Calculations on Si-site-doped SiGe (F-43m) with 3.7×10²⁰ In atoms per cm³ (1.56% of that sublattice) (ordered alloy supercell, periodic charge-neutral doping, pristine r2SCAN lattice constants, SOC not included) with LAK on r2SCAN geometries (remark: the same calculation in HSE06 missed its lab check) yield an optical effective mass (undoped host with as many holes in rigid bands) of 0.314 m_e and a unscreened plasma energy (undoped host with as many holes in rigid bands) of 1.27 eV.

With r2SCAN-D4/SMD//B3LYP-D4, we obtain for the Si(NH₂)₂F-NHSiH₃ + HF reaction in water (Si–N bond breaking, silicon nitride cluster model) (no further explicit waters, etchant at 1 mol/L, associative path) (remark: this method missed its lab check; the change with temperature is unreliable; probably overstates the barrier, as another protonated group would leave first; ωB97M-V's Si-N barriers are far below those from measured etch rates) a log10 of the Eyring rate per bond in s⁻¹ (80 °C, 1 mol/L of etchant) of -5.7.

Calculations on a Si dangling bond back-bonded to three O atoms near the interface of SiO₂ on Si₀.₇₅Ge₀.₂₅(110) strained to Si (4.3 Å into the amorphous SiO2 from interface 2, total charge 0, reaction: Si• + HF → Si-F + H) with r2SCAN (remark: one path at one site in one model; only H's modes are counted; not checked against measurements) yield a zero-point correction to the forward barrier (with hydrogen) of -0.173 eV, a zero-point correction to the forward barrier (with deuterium) of -0.123 eV, a zero-point correction to the reverse barrier (with hydrogen) of 0.071 eV, a zero-point correction to the reverse barrier (with deuterium) of 0.050 eV, a zero-point correction to the reaction energy (with hydrogen) of -0.244 eV and a zero-point correction to the reaction energy (with deuterium) of -0.173 eV.

Calculations on HCHO on Ru(0001) with every fcc hollow filled by H (molecularly adsorbed at 0.99 per nm²) with rev-vdW-DF2 (remark: not checked against measurements; at best metastable, as a reacted form is lower in r2SCAN+rVV10) yield an adsorption energy (negative if bound) of -0.19 eV.

With r2SCAN+rVV10, we obtain for the reaction Si-N + NH3 → Si-NH2 + H-N of one molecule with one Si-N bond in hydrogenated amorphous silicon nitride (a-SiN:H, 20 at.% H, Si₄₄N₆₂H₂₆ supercell) (product structure, from one representative bond of length 1.71 Å between the attacked Si (bound to 4 N) and the departing N (bound to 3 Si, at 111° and 131° to the bond)) (remark: the glass is a bond-switching model; other bonds change too; the attacked bond doesn't fully break) a Bader charge of the attacked Si of 3.07 e, a Bader charge of the leaving N of -2.06 e, a Bader charge of the molecule's N of -1.63 e and a Bader charge of the transferred H of 0.46 e.

Calculations on the reaction O-[C4H12NSi]* + Hf(NEtMe)4 → O-Hf(NEtMe)3* + [C4H12NSi]NEtMe (Hf(NEtMe)4 = tetrakis(ethylmethylamido)hafnium) at a full inhibitor layer of bis(dimethylamino)dimethylsilane (bound by SiMe2(NMe2)2 + H* → SiC4H12N* + C2H7N; 2.1 per nm²) on a-SiO₂ with an OH site density of 4.1 sites/nm² (10 Pa gas pressure, 1.45 nm² cell) with transition-state theory on rev-vdW-DF2//r2SCAN+rVV10 (remark: not checked against measurements; an unconfirmed saddle; one patch of a glass that a learned potential made; the slab has a lower form; with estimated vibrations) yield a log10 of the rate constant of the reaction from the adsorbed state in s⁻¹ (250 °C) of -14.9.

With r2SCAN, we obtain for Si dangling bond with mixed Ge/O/Si backbonding near the interface of a HfO₂/SiO₂ stack on Si₀.₅Ge₀.₅(001) pseudomorphic to Si (0.7 Å into the Si0.5Ge0.5 from interface 1, the upper (001) face of Si0.5Ge0.5 against SiO2, total charge 0, reaction: Si• + H2O → Si-OH + H) (remark: one path at one site in one model; the released atom ends up bonded, not free; not checked against measurements) a forward barrier of 1.94 eV.

With HSE06, we obtain for a substitutional Mn impurity at the Hf site (Mn_Hf) in m-hafnium dioxide (total spin moment of 5 μB in the +2 charge state and 4 μB in the +1 charge state) (remark: the spin is unsure; the host itself traps this carrier about as well) a transition level above valence band (+2/+1) of 0.28 eV and a transition level below conduction band (+2/+1) of 5.44 eV.

With ωB97X-D3(BJ), we obtain for the transition state of the gas-phase ligand exchange AlF3 + SiH2Cl2 → AlHF2 + SiHCl2F (singlet path) a Al-F distance (breaking bond) of 1.78 Å, a Al-F Mayer bond order (breaking bond) of 0.65, a Si-H distance (breaking bond) of 1.68 Å, a Si-H Mayer bond order (breaking bond) of 0.49, a Al-H distance (forming bond) of 1.67 Å and a Al-H Mayer bond order (forming bond) of 0.48.

With r2SCAN+rVV10, we obtain for the reaction Al-N + H2O → Al-OH + H-N of one molecule with one Al-N bond in a-Al₃O₃N (at one 1.88 Å bond picked for a low product, with the attacked Al bonded to 4 O and 1 N, and the leaving N to 4 Al at angles of 89°, 109° and 110° to the bond) (remark: this method missed its lab check on reaction energies; a learned potential made the glass; other bonds change too; the search is unsure in glasses with a metal; the molecule splits at another bond first; the attacked bond doesn't fully break) a free energy of reaction (each gas at 1 bar, 25 °C) of -0.69 eV, a free energy of reaction (each gas at 1 bar, 400 °C) of -0.03 eV and a free energy of reaction (each gas at 1 bar, 900 °C) of 0.82 eV.

With optB88-vdW//rev-vdW-DF2, we obtain for AlH(CH₃)F on the mixed aluminum/iridium-terminated IrAl (110) surface (remark: the same calculation in rev-vdW-DF2 missed its lab check; a bond is so stretched that an adsorbate may be little more than its pieces) an adsorption energy (negative if bound) of -3.09 eV and a formation energy (against Al(s), CH4(g), HF(g) and H2(g)) of -3.61 eV.

With DD-r2SCAN, we obtain for a Li–Al defect pair (Li_Zn–Al_Zn) in indium gallium zinc oxide [P2/m] (ordered-cation model, ground-state structure for each q) (remark: the supercell may bias an open shell's anisotropy; not checked against measurements) a slope of the formation energy with tensile biaxial strain in the (001) plane (charge +1, Fermi level at the valence band top) of 153 meV/% and a slope of the formation energy with tensile strain under uniaxial stress along [100] (charge +1, Fermi level at the valence band top) of 34 meV/%.

Calculations on the gas-phase dissociative ionization e⁻ + ZrMe(OMe) → Zr(OMe) + CH3⁺ + 2 e⁻ with ωB97M-V//ωB97X-D3(BJ) (remark: not checked against measurements; a ground state's spin is unsure) yield a thermochemical threshold energy at 0 K of 12.48 eV.

Calculations on the reaction Mg (adatom) + In (top layer) → Mg (top layer) + In (adatom) (an adatom's exchange into the top layer) on clean (10-10) face of InN (1.61 nm² simulation cell) with r2SCAN+rVV10 yield a zero-point correction to the activation barrier of -0.03 eV and a zero-point correction to the reaction energy of 0.02 eV.

With HSE06, we obtain for an As• defect bonded to one each of Al, Ga and In near the Al₂O₃/In₀.₅Ga₀.₅As(001) (As-terminated) interface (1.0 Å into the In0.5Ga0.5As from interface 2, the lower As-terminated (001) face of In0.5Ga0.5As against Al2O3, total charge +1, reaction: As-H + H on an anion → bare As + H2) (remark: one path at one site in one model; the bonds that change differ from those named; an end point may not be fully relaxed; more than one step, with one saddle converged; the path dips below its start; a lower spin state wasn't relaxed; not checked against measurements) a forward barrier of 1.33 eV.

Calculations on a substitutional Si impurity at the Al site (Si_Al) in α-aluminium oxide [R-3c] (q = +1) with r2SCAN yield a distance from Si to O (the 3 nearest O) of 1.76 Å, a stretching force constant between Si and O (the 3 nearest O) of 7.4 eV/Å², a distance from Si to O (the 4th to 6th nearest O) of 1.87 Å and a stretching force constant between Si and O (the 4th to 6th nearest O) of 1.1 eV/Å².

With HSE06, we obtain for interstitial H near the interface of amorphous SiO2 on amorphous InGaZnO4 (model 2) (3.1 Å into the amorphous InGaZnO4 from interface 1, bonded to 1 O at charge +1, bonded to 1 Zn at charge -1, Fermi level at the VBM of amorphous InGaZnO4, against H2 molecules) (remark: one site in one model; not checked against measurements) a formation energy (charge +1) of -3.14 eV.

With PBE0-D3(BJ)//ωB97X-D3(BJ), we obtain for the gas-phase dissociative ionization e⁻ + HfCpMe3 → HfCpMe2 + CH3⁺ + 2 e⁻ (remark: not checked against measurements) a thermochemical threshold energy at 0 K of 13.27 eV.

With r2SCAN, we obtain for an In atom (bonded to 6 O; 2.75 Å from the defect) at interstitial H (charge +1; as a hydroxyl; nearest metals Ga at 2.4 Å, Ga at 2.6 Å, In at 2.7 Å, Ga at 2.9 Å and Ga at 3.6 Å) in amorphous In-Ga mixed oxide with a molar In-to-Ga ratio of 1:5 (remark: not checked against measurements; a learned potential made the glass; without the cell's charged background, about 0.2 eV higher per unit of positive charge; with the core hole its sign may differ) an initial-state In 1s binding-energy shift (relative to its element's mean in the defect-free film) of 0.03 eV and an initial-state In 1s binding-energy shift (relative to the same atom without the defect) of 0.16 eV.

With harmonic transition-state theory on r2SCAN+rVV10//rev-vdW-DF2, we obtain for the dissociation step *Ti(HBr)(NH₂)Br₃ → *Ti(NH₂)Br₃ + *HBr on the (100) facet of TiN terminated by both N and Ti (remark: the same calculation in rev-vdW-DF2 missed its lab check on barriers; a bond is so stretched that an adsorbate may be little more than its pieces; freeing the products takes more than this barrier; only an estimate, as no saddle converged; a reactant or product has no intact minimum) a log10 of the forward rate constant in s⁻¹ (200 °C) of 11.2, a log10 of the forward rate constant in s⁻¹ (300 °C) of 11.3 and a log10 of the forward rate constant in s⁻¹ (400 °C) of 11.4.

With RPBE, we obtain for interfacial Si at coincident Mo(110)/Ti(0001) (1.05 nm² of interface per solute atom, supercell with 15:14 surface cells, rotation angle 0.4°, in-plane strains in Ti of 1.4% and -0.6%) (remark: the same calculation in r2SCAN missed its lab check; an idealized interface, with no sites tried inside the Ti; the partner has distorted; the host has moments that may be an artifact) a Rice-Wang change in the work of separation per solute atom (negative if embrittling) (solute on the Ti fracture surface) of 1.21 eV.

With transition-state theory on rev-vdW-DF2//r2SCAN+rVV10 (no better than guessing on published processes), we obtain for the initial uptake of bis(ethylcyclopentadienyl)ruthenium after the inhibitor acetic acid (100 Pa; a layer with a one-molecule gap in each cell wherever it stays, which leaves SiOCH with none) on TiN(111), with a full layer of O in the places of the next N, and H on one O in three versus methylated amorphous SiO2 (a model of SiOCH), with 2.8 Si-CH3 and 1.4 OH per nm² (P_prec = 10 Pa) (remark: this method missed its lab check on sticking probabilities; first steps on ideal surfaces, not a film's selectivity; one patch of a glass that a learned potential made; the limits are for a further step that takes 1 s or no time; the slab may have a lower form; this approach missed its lab check on selectivity; uptake on SiOCH may be too high; uptake on oxidised TiN is rough) a lower limit of log10 of the uptake rate on oxidised TiN over that on SiOCH (150 °C) of 1.0 and a upper limit of log10 of the uptake rate on oxidised TiN over that on SiOCH (150 °C) of 4.

With ωB97M-V without VV10//ωB97X-D3(BJ), we obtain for gaseous AsH2(NMe2) (name: (dimethylamino)arsine) a dipole moment of 0.77 D.

Calculations on the gas-phase reaction Mo(CO)6 → Mo(CO)5 + CO with a collision-limit estimate on ωB97M-V//PBE0-D3(BJ) (remark: not checked against measurements) yield a log10 of an upper bound on the high-pressure rate constant in s⁻¹ (200 °C) of 1.7, a log10 of an upper bound on the high-pressure rate constant in s⁻¹ (300 °C) of 4.6 and a log10 of an upper bound on the high-pressure rate constant in s⁻¹ (400 °C) of 6.7.

Calculations on the reaction Al(acac)(CH3)2* → Al(CH3)2* + acac* on Al-terminated RuAl(100) (acac: acetylacetonate) with rev-vdW-DF2 (remark: this method puts whole depositions too far uphill) yield a reaction energy (each species adsorbed separately) of 1.66 eV.

With a collision-limit estimate on CCSD(T)//PBE0-D3(BJ), we obtain for the gas-phase reaction TaMeF4 → TaMeF3 + F (remark: not checked against measurements) a log10 of an upper bound on the high-pressure rate constant in s⁻¹ (200 °C) of -48.1, a log10 of an upper bound on the high-pressure rate constant in s⁻¹ (300 °C) of -36.6 and a log10 of an upper bound on the high-pressure rate constant in s⁻¹ (400 °C) of -28.5.

Calculations on Co at the Σ9 (114)[1-10] symmetric tilt grain boundary in fcc Cu (substituting for Cu, 3.69 solute atoms per nm²) with LDA + Landauer transport (remark: the same calculation in r2SCAN missed its lab check on pure metals' clean boundaries; a lower structure may exist; the solute hardly binds there; the solute's site lies off the boundary plane; the functionals differ widely on the added resistance; what a magnetic solute adds depends strongly on the functional; may not be converged) yield a specific resistance of one spin channel alone (spin up) of 0.278 fΩ m² and a specific resistance of one spin channel alone (spin down) of 1.00 fΩ m².

With scalar-relativistic r2SCAN, we obtain for an isolated pair of neutral Ti and Rb atoms (lowest electronic state found) an energy of the next electron configuration found above the lowest (1.2 Å apart) of 0.15 eV, an energy of the next electron configuration found above the lowest (1.3 Å apart) of 0.17 eV, an energy of the next electron configuration found above the lowest (1.4 Å apart) of 0.43 eV, an energy of the next electron configuration found above the lowest (1.5 Å apart) of 0.60 eV, an energy of the next electron configuration found above the lowest (1.6 Å apart) of 0.69 eV and an energy of the next electron configuration found above the lowest (1.8 Å apart) of 0.72 eV.

With LAK on r2SCAN geometries, we obtain for an O atom (bonded to 4 Zn; 3.14 Å from the defect) at an O vacancy (charge 0; the missing O was bonded to 1 In and 4 Zn; nearest metals Zn at 1.7 Å, Zn at 1.7 Å, In at 2.3 Å, Zn at 2.3 Å and Zn at 2.4 Å) in amorphous In-Zn mixed oxide with a molar In-to-Zn ratio of 1:5 (remark: such values missed their lab check; a learned potential made the glass; it may ionize in a larger cell; the sign means little, as η is near 1) a quadrupole coupling C_Q of ¹⁷O of -2.33 MHz.

With ωB97M-V/C-PCM//B3LYP-D4, we obtain for water attack facilitated by HF(aq) on the SiN_x model cluster Si(NHSiH₃)₂(OH)-NHSiH₃ with rupture of the Si–N bond (3 added explicit waters, c(etchant) = 1 mol/L, along the associative path) (remark: this method missed its lab check; in ωB97M-V/SMD it lies below a neighboring minimum, so is no barrier from that side) a Gibbs energy of the second transition state relative to the separated reactants (Si-N breaks and H transfer, 25 °C) of 42.0 kJ/mol.

With r2SCAN+rVV10, we obtain for one Ta atom on unsupported monolayer 1H-MoS₂ with a 21.8° tilt boundary of pentagon-heptagon pairs, S-S bonded (remark: not checked against measurements; the atom falls into the opening, which then holds it; a hop in from further out wasn't calculated; leaving the opening costs more) a barrier to pass through the sheet from where it lands of 0.00 eV.

Calculations on the reaction N-H* + Mo(MeCp)(CO)2(NO) → N-Mo(CO)2(NO)* + MeCpH (Mo(MeCp)(CO)2(NO) = dicarbonyl(methylcyclopentadienyl)(nitrosyl)molybdenum) at a full inhibitor layer of acetylacetone (enol) (bound by Hacac + NH2* → C5H7O2* + NH3; 3.4 per nm²), less one molecule per cell, on NH₂/NH-terminated amorphous Si₃N₄ (4.3 NH₂/nm², 4.3 NH/nm²) (1.16 nm² periodic slab model) with r2SCAN+rVV10 (remark: not checked against measurements; its edge-sharing tetrahedra may be unusually reactive; one patch of a glass that a learned potential made; the separated products may be too high; the slab has a lower form) yield a reaction energy (from the separated reactants to the separated products) of 1.97 eV.